{"formula": "dissociation of adsorbed Rh(CH2CHCH2)3 into adsorbed Rh(CH2CHCH2)2(CH2CHCH) and H on CH2CHCH2-precovered Rh(111) (1.9 CH2CHCH2 per nm²)", "case": "simulation cell of 1.57 nm² in the surface plane", "xc": "rev-vdW-DF2", "remark": "the barrier may be far too high, as the path may not begin at the reactant's lowest pose", "breaking C-H bond distance at the TS [Å]": 1.54, "imaginary frequency of the transition state (magnitude, rigid slab) [1/cm]": 791, "Bader charge on the adsorbate in the transition state (net) [e]": -0.21, "zero-point energy correction to the forward activation energy [eV]": -0.11}